wolframite-type indium vanadate in P2/c, nonmagnetic calculation by r2SCAN+rVV10 => mass density 5.85 g/cm³, cohesive energy E_c 5.45 eV atom⁻¹; vs lab value: InVO4 (phase not stated): density = 4.61 g/cm³ (crystalline phase)
Be2Os(CN)6 in Immm by GGA-PBEsol => mass density 2.16 g/cm³
gamma-silver(I) iodide by r²SCAN => mass density 5.48 g/cm³, energy relative to competing phases -81 meV/atom, cohesive energy E_c 2.37 eV atom⁻¹; vs lab value: density = 5.67 g/cm³ (miersite, calculated from X-ray cell); AgI (phase not stated): cohesive energy = 109 kcal/mol
TlCaI3 in Cmcm by r2SCAN+rVV10 => mass density 5.33 g/cm³, energy relative to competing phases -7 meV/atom, cohesive energy E_c 3.19 eV atom⁻¹
HfOsBe2 in Amm2 by r²SCAN => mass density 13.06 g/cm³, cohesive energy E_c 5.94 eV atom⁻¹
trititanium aluminide (Ti3Al) in P63/mmc by r²SCAN => mass density 4.26 g/cm³, energy relative to competing phases -41 meV/atom, Fermi-level density of states 0.54 per eV per atom; vs lab value: density = 4.2 g/cm³
Pd3Zn4 in Immm by r2SCAN+rVV10 => mass density 10.04 g/cm³, energy relative to competing phases 15 meV/atom, cohesive energy E_c 3.39 eV atom⁻¹, Fermi-level density of states 0.23 per eV per atom
BaPd2Sn2 in P4/nmm by r²SCAN => mass density 7.95 g/cm³, energy relative to competing phases -26 meV/atom, cohesive energy E_c 4.10 eV atom⁻¹, Fermi-level density of states 0.52 per eV per atom